DFT results

crystal & space group & case & method & remark & result \\
\hline
tetragonal B₂Fe₂Mg & I4/mmm & - & LDA & - & magnetization M 0.0 μ_B/atom \\
Pt3AuSi6 & R-3m & - & MACE-MPA-0 (machine-learned potential) & - & volume 17 Å³/atom \\
tetragonal In₃Rh₂Ru & I4/mmm & I4/mmm atomic arrangement with 67% mixed pairs & PBEsol & doubtful: the average over energy may be far from the value at the Fermi level itself, and can even change the other way & near-Fermi-level density of states (DOS, window half-width ≈ 0.4 eV) 0.339 states/eV per atom \\
NbTa2W8 & C2/m & - & PET-MAD-S 1.6 (machine-learned potential) & - & bulk modulus B 206 GPa \\
triclinic AsGa₃In₃NP₄ & P1 & +1.5% (010) biaxial strain, out-of-plane dimension fixed & r2SCAN0 & - & theoretical lowest direct band-gap energy E_dir 1.695 eV \\
orthorhombic As₃GaIn₅Sb₃ & Pmm2 & - & SevenNet-l3i5 (machine-learned potential) & - & volume 32 Å³/atom \\
tetragonal HfPt₅Y₄ & P4/mmm & - & r²SCAN & - & near-Fermi-level density of states (DOS, window half-width ≈ 0.2 eV) 0.579 states/eV per atom \\
CV2 & P-3m1 & +2.4% uniaxial strain along [0001] & GFN1-xTB (tight binding) & - & E_strain 5.086 meV/atom; uniaxial normal stress (compression negative) 4.013 GPa \\
TiVSn2S8 & P2/m & - & BEEF-vdW & - & magnetization M 0.1 μ_B/atom \\
tetragonal Ba₂O₆SnTi & P4/mmm & uniaxially strained by -0.75% along [001] & HSE06 & - & theoretical E_gap 3.3 eV \\
tetragonal Pd₂PtYb & P4/mmm & - & SevenNet-0 (machine-learned potential) & - & E_f -0.7 eV per atom \\
monoclinic AgAu₂Cu₂Sn₂ & C2/m & - & LDA & - & volume 17 Å³/atom \\
tetragonal Ge₂LaOs₂ & I4/mmm & - & LDA & - & lowest optical phonon frequency at Γ (imaginary shown as negative) 91.48 cm⁻¹ \\
CaZrN2 & R-3m & - & WC & - & theoretical E_gap 0.4 eV \\
monoclinic AsOS₂Sc₃ & C2/m & - & MACE-MPA-0 (machine-learned potential) & without LO-TO splitting & highest Γ-point phonon frequency 470 cm⁻¹ \\
monoclinic C₄H₆O₄ & P2₁/c & - & r2SCAN+rVV10 & - & E_f -0.6 eV per atom \\
chalcopyrite AuInS₂ & - & - & PBEsol & - & E_f -0.3 eV per atom \\
tetragonal Br₄OW & I4 & -2.25% (001) biaxial strain, out-of-plane dimension fixed & r2SCAN+rVV10 & - & conduction-band effective mass 0.91 m₀ \\
Co6Sn5Al & Cmmm & +2.4% biaxial strain in the (010) plane & PBEsol & - & magnetization M 0.3 μ_B/atom \\
trigonal Cd₃S₃TeZn & P3m1 & uniaxially strained by +2% along [112̄0] & SevenNet-0+D3(BJ) (machine-learned potential) & - & E_strain 0.170 meV/atom; uniaxial normal stress (compression negative) 0.408 GPa \\
triclinic CuInMg₂Se₄ & P1 & P1 atomic arrangement with 54% mixed pairs & PBEsol & - & volume 25 Å³/atom \\
orthorhombic IrSn₄ & Ccce & uniaxially strained by -1% along [001] & r²SCAN & - & maximum distance from Ir to its first-shell neighbors 2.763 Å; average transverse strain 0.266 % \\
monoclinic GeIr₄Si₃Zr₄ & Pm & uniaxially strained by -3% along [100] & MACE-MPA-0 (machine-learned potential) & - & E_strain 9.485 meV/atom; uniaxial normal stress (compression negative) -6.090 GPa \\
monoclinic C₃₄H₂₄Te₂ & C2/c & - & HSE06+D3(BJ) & - & volume 10 Å³/atom \\
monoclinic Co₆Mn & C2/m & - & PBEsol & doubtful & volumetric mass density 9.422 g cm⁻³; nearest-neighbor distance averaged over all atoms 2.431 Å; unit-cell parameter a 10.68 Å; unit-cell edge length b 2.434 Å; length of lattice vector c 5.984 Å; cell angle beta (conventional cell) 112.2 ° \\
orthorhombic CuInS₃Sr & Cmcm & uniaxially strained by -0.5% along [001] & r²SCAN & - & volume 21 Å³/atom \\
RuAl2 & Fddd & - & r²SCAN & - & volume 14 Å³/atom \\
monoclinic Co₃NiRu₂ & Pm & - & r²SCAN & - & E_f 0.1 eV per atom \\
La8As2Sb2SeS3 & C2/m & - & LDA & - & near-Fermi-level density of states (DOS, window half-width ≈ 0.4 eV) 0.385 states/eV per atom \\
tetragonal Cu₃RhSc₄ & P4/mmm & - & HSE06 & - & near-Fermi-level density of states (DOS, window half-width ≈ 0.2 eV) 0.586 states/eV per atom \\
tetragonal Cr₄HfIn₃ & P4/mmm & - & PBEsol+SOC & - & magnetization M 1.3 μ_B/atom \\
MnZr3O4F6 & Fm-3m & - & PBE+U & - & largest local spin magnetic moment μ_spin 4.710 μB \\